DFT (r2SCAN) predicts that tetragonal FeNi9Li2 (P4/mmm) has a R(589 nm) of 69.86 %, a RI at 589 nm of 2.471, an imaginary refractive index (589 nm) of 4.555, a RI at 193 nm of 1.045 and an imaginary refractive index (193 nm) of 1.881. DFT (r2SCAN) gives orthorhombic Ca2GeSe4 (Cmmm) a R(589 nm) of 20.02 %, a RI at 589 nm of 2.510, an imaginary refractive index (589 nm) of 0.482, a RI at 193 nm of 2.086 and an imaginary refractive index (193 nm) of 2.017. DFT (r2SCAN) gives In3B2P5 (P4/mmm) a R(589 nm) of 74.46 %, a RI at 589 nm of 2.826, an imaginary refractive index (589 nm) of 5.443, a RI at 193 nm of 0.622 and an imaginary refractive index (193 nm) of 2.287. DFT (r2SCAN) predicts that tetragonal TiTaGe (P4/nmm) (in the HfTaGe lattice) has a R(589 nm) of 53.76 %, a RI at 589 nm of 3.615, an imaginary refractive index (589 nm) of 3.158, a RI at 193 nm of 2.022 and an imaginary refractive index (193 nm) of 2.618. rMS-RPBEl predicts that cubic iridium mononitride (IrN) (F-43m) has a R(589 nm) of 68.82 %, a RI at 589 nm of 2.708, an imaginary refractive index (589 nm) of 4.581, a RI at 193 nm of 1.085 and an imaginary refractive index (193 nm) of 1.292. DFT (PBEsol) predicts that alpha-tungsten monoboride (I41/amd) has a R(589 nm) of 63.11 %, a RI at 589 nm of 3.723, an imaginary refractive index (589 nm) of 4.250, a RI at 193 nm of 2.174 and an imaginary refractive index (193 nm) of 2.588. DFT (r2SCAN) predicts that monoclinic In3GaAs3Sb (Cm) has a R(589 nm) of 38.73 %, a RI at 589 nm of 3.768, an imaginary refractive index (589 nm) of 1.366, a RI at 193 nm of 1.045 and an imaginary refractive index (193 nm) of 2.354. DFT (PBEsol) predicts that monoclinic Hg3BiI3 (Pm) (uniaxial ε_[010] = -4.5%, ε_⊥ = 0) has a R(589 nm) of 35.52 %, a RI at 589 nm of 3.198, an imaginary refractive index (589 nm) of 1.488, a RI at 193 nm of 1.419 and an imaginary refractive index (193 nm) of 1.741. DFT (PBEsol) predicts that TaNiGe (P4/nmm) has a R(589 nm) of 51.26 %, a RI at 589 nm of 3.843, an imaginary refractive index (589 nm) of 2.843, a RI at 193 nm of 1.946 and an imaginary refractive index (193 nm) of 2.286. HSE06+BSE gives orthorhombic aluminum tetraoxycarbide (Al4CO4) (Cmc21) (uniaxially strained by -0.5% along [100]) a R(589 nm) of 9.838 % and a RI at 589 nm of 1.914. Experimentally, unstrained Al4CO4 (orthorhombic) has a refractive index of 1.985 (at 589 nm, least principal value). DFT (r2SCAN) predicts that tetragonal VZrCN (P4mm) (in the TiZrCN lattice) (remark: doubtful: two programs disagree under PBEsol) has a R(589 nm) of 41.74 % and an imaginary refractive index (589 nm) of 2.190. AM05 gives tetragonal indium (In) (I4/mmm) (uniaxial ε_[001] = +3%, ε_⊥ = 0) a R(589 nm) of 88.15 %, a RI at 589 nm of 1.099, an imaginary refractive index (589 nm) of 5.719, a RI at 193 nm of 0.129 and an imaginary refractive index (193 nm) of 1.720. Experimentally, unstrained In (I4/mmm) has a refractive index of 1.5 (at 800 nm). SCAN predicts that hexagonal Mg2Al2O5 (P63/mmc) has a R(589 nm) of 7.015 %, a RI at 589 nm of 1.720, an imaginary refractive index (589 nm) of 0.000, a RI at 193 nm of 1.926 and an imaginary refractive index (193 nm) of 0.253. DFT (PBEsol) predicts that Ti2PSb (P63/mmc) (+2% uniaxial strain along [11-20], other dimensions held) has a R(589 nm) of 41.25 %, a RI at 589 nm of 3.247, an imaginary refractive index (589 nm) of 2.018, a RI at 193 nm of 1.482 and an imaginary refractive index (193 nm) of 2.477. DFT (r2SCAN) gives tetragonal CaRhPtSi2 (I-4m2) a R(589 nm) of 54.57 %, a RI at 589 nm of 2.101, an imaginary refractive index (589 nm) of 2.981, a RI at 193 nm of 1.758 and an imaginary refractive index (193 nm) of 1.685. DFT (PBEsol) gives tetragonal Ti3Fe4Sn (P4/mmm) (in the Ti3Fe4Ga lattice) a R(589 nm) of 58.65 %, a RI at 589 nm of 4.668, an imaginary refractive index (589 nm) of 3.610, a RI at 193 nm of 1.221 and an imaginary refractive index (193 nm) of 2.578. rev-vdW-DF2 predicts that Ni5AlSe2 (I4/mmm) (+1.5% biaxial strain in the (001) plane) has a R(589 nm) of 61.21 %, a RI at 589 nm of 2.555, an imaginary refractive index (589 nm) of 3.703, a RI at 193 nm of 1.694 and an imaginary refractive index (193 nm) of 1.607. DFT (r2SCAN) predicts that WC-type ruthenium monoboride (at 6 GPa) has a R(589 nm) of 42.97 %, a RI at 589 nm of 3.374, an imaginary refractive index (589 nm) of 2.129, a RI at 193 nm of 2.438 and an imaginary refractive index (193 nm) of 2.078. DFT (PBEsol) predicts that Sr2LuInTe4 (P2/m) has a R(589 nm) of 34.73 %, a RI at 589 nm of 3.661, an imaginary refractive index (589 nm) of 0.843, a RI at 193 nm of 1.000 and an imaginary refractive index (193 nm) of 2.027. DFT (r2SCAN) predicts that tetragonal V7Si (I4/mmm) (remark: doubtful: two programs disagree under PBEsol) has a R(589 nm) of 48.64 %, an imaginary refractive index (589 nm) of 2.658 and an imaginary refractive index (193 nm) of 2.286. DFT (PBEsol) predicts that monoclinic HgSnSe (P21/m) (in the HgGeSe lattice) has a R(589 nm) of 61.58 %, a RI at 589 nm of 3.941, an imaginary refractive index (589 nm) of 4.076, a RI at 193 nm of 1.052 and an imaginary refractive index (193 nm) of 1.867. DFT (r2SCAN) predicts that tetragonal Sc2Cu2Al (P4/mbm) has a R(589 nm) of 56.85 %, a RI at 589 nm of 2.628, an imaginary refractive index (589 nm) of 3.347, a RI at 193 nm of 1.404 and an imaginary refractive index (193 nm) of 1.949. DFT (PBEsol) predicts that Pt5Al6 (Immm) (on the lattice of Ni5Al6) has a R(589 nm) of 52.81 %, a RI at 589 nm of 2.287, an imaginary refractive index (589 nm) of 2.930, a RI at 193 nm of 2.035 and an imaginary refractive index (193 nm) of 1.523. DFT (r2SCAN) predicts that hexagonal CaAuAs (P-6m2) (uniaxially strained by +2.4% along [1-100]) has a R(589 nm) of 41.44 %, a RI at 589 nm of 3.915, an imaginary refractive index (589 nm) of 1.607, a RI at 193 nm of 1.645 and an imaginary refractive index (193 nm) of 1.454. DFT (PBEsol) gives tetragonal tantalum phosphide (TaP) (I41md) (+3% (100) biaxial strain) a R(589 nm) of 49.39 %, a RI at 589 nm of 4.103, a RI at 193 nm of 2.422 and an imaginary refractive index (193 nm) of 2.786. DFT (PBEsol) predicts that tetragonal Hf2Fe2Ir2AlGa (P-4m2) has a R(589 nm) of 52.19 %, a RI at 589 nm of 4.269, an imaginary refractive index (589 nm) of 2.820 and a RI at 193 nm of 1.894. TASK gives monoclinic W3AgO8 (C2/m) a R(589 nm) of 21.30 %, a RI at 589 nm of 1.293, an imaginary refractive index (589 nm) of 1.146, a RI at 193 nm of 1.861 and an imaginary refractive index (193 nm) of 0.885. r2SCAN+rVV10 predicts that GeSnS2Te2 (P-3m1) has a R(589 nm) of 44.73 %, a RI at 589 nm of 2.993, an imaginary refractive index (589 nm) of 2.391, a RI at 193 nm of 1.343 and an imaginary refractive index (193 nm) of 2.484. DFT (PBEsol) gives rhombohedral VCoNiSi3 (R3m) (uniaxial ε_[1-100] = +2.25%, ε_⊥ = 0) (remark: doubtful: differences from other cells or methods may come from unequal k-meshes, smearings or other settings) a R(589 nm) of 51.68 %, a RI at 589 nm of 4.559 and an imaginary refractive index (589 nm) of 2.615. DFT (r2SCAN) gives monoclinic In3GaNPAs2 (Cm) a R(589 nm) of 33.87 %, a RI at 589 nm of 3.572, an imaginary refractive index (589 nm) of 0.837, a RI at 193 nm of 1.691 and an imaginary refractive index (193 nm) of 2.548. DFT (PBEsol) gives orthorhombic Ag2GeSTe2 (Cmc21) (uniaxially strained by +1.6% along [100]) a R(589 nm) of 30.45 %, a RI at 589 nm of 2.939, an imaginary refractive index (589 nm) of 1.178, a RI at 193 nm of 1.550 and an imaginary refractive index (193 nm) of 1.969. DFT (r2SCAN) predicts that hexagonal ZrCu2Pb (P63/mmc) has a R(589 nm) of 55.99 %, a RI at 589 nm of 4.791, an imaginary refractive index (589 nm) of 3.164, a RI at 193 nm of 1.407 and an imaginary refractive index (193 nm) of 2.330.